Computed values

monoclinic ordered Ta0.25Nb0.75As in Cm, no. 8 / revTPSS (remark: doubtful: it includes the strain energy of another functional's geometry) / E_f -0.7 eV/atom
orthorhombic C4H12Si in Pnma, no. 62, at 6 GPa / non-SCC DFTB+LJ (tight binding) / me* 5.32 m_0
rhombohedral Al2O6PbZr in R32, no. 155 / r²SCAN / E_f -2.8 eV/atom
rhombohedral CaCrH6 in R-3, no. 148 / r²SCAN (remark: doubtful: the cell is unstable against strain in DFT) / c11 86.71 GPa / c12 24.96 GPa / c13 24.73 GPa / c33 46.22 GPa / c44 -23.56 GPa
tetragonal AgLaMgPb2 in I-4m2, no. 119 / r²SCAN / volumetric mass density 8.383 g cm⁻³ / average nearest-neighbour interatomic distance 3.024 Å / length of lattice vector a 4.538 Å / unit-cell parameter c 13.19 Å / average distance from the Pb site to its 5 nearest neighbors 2.915 Å
tetragonal Ir2Ti2Zn in P4/mbm, no. 127 / TM / theoretical VBM–CBM gap 0.0 eV
Cs4Pb2Cl4IBr3 in Amm2 / HSE / theoretical minimum vertical band gap 3.304 eV / hole effective mass (harmonic mean over directions) 0.416 m_0 / median of the optical transition energies 8.028 eV
monoclinic As4Ga2Sr3 in C2/c, no. 15, +1.6% biaxial strain in the (100) plane / r2SCAN+D4 / theoretical minimum vertical band gap 1.185 eV
Fe5Co6Ga in Cmmm, +1.5% shear strain between [001] and [010] / GGA-PBEsol / total magnetic moment per atom 1.9 μ_B/atom
orthorhombic AlBiSe in Pnma, no. 62 / WC / hole effective mass (harmonic mean over directions) 0.220 m_0
tetragonal Al6Fe5Mn in P4/mmm, no. 123, +1.12% shear strain between [110] and [001] / GGA-PBEsol / electronic density of states near the Fermi level (within about 0.4 eV) 1.081 states/eV per atom / spin polarization P close to the Fermi level -58.63 % / maximum spin magnetic moment on a single atom 2.085 μ_B / strain-induced change in total energy 0.683 meV per atom / shear stress component 1.666 GPa
orthorhombic Al3PtRu2 in Cmmm, no. 65 / GGA-PBEsol / Hill-averaged shear modulus GH 122.7 GPa / E_VRH 310.1 GPa / Poisson's ratio from the Hill-averaged bulk and shear moduli 0.263 / polycrystalline P-wave velocity 6.218 km s⁻¹ / vt (polycrystal) 3.524 km s⁻¹ / ΘD (elastic) 491.3 K